Computed values

Within ωB97X-D3(BJ), gaseous W(CO)4(NMe3)⁺ (doublet, rearranged, cation of: tetracarbonyl(trimethylamine)tungsten) is found to have a Hirshfeld charge on the W atom of 0.23 e and a Hirshfeld spin population on the W atom of 0.60.
Within ωB97X-D3(BJ), gaseous W(CO)4(py)⁻ (doublet, anion of: tetracarbonyl(pyridine)tungsten) is found to have a Hirshfeld charge on the W atom of 0.13 e, a least positive Hirshfeld charge on one carbonyl ligand of -0.23 e, a most positive Hirshfeld charge on one carbonyl ligand of -0.13 e, a Hirshfeld charge on the pyridine ligand of -0.41 e, a Hirshfeld spin population on the W atom of 0.09 and a Hirshfeld spin population on each carbonyl ligand of 0.01.